When SrCa [P4/mmm] is calculated with r2SCAN meta-GGA, the shear modulus is 6.6 GPa, the Young's modulus is 17.1 GPa, the Poisson ratio is 0.30, the density is 2.14 g/cm³, the hydrostatic bulk modulus is 14.4 GPa and the universal anisotropy index is 2.8.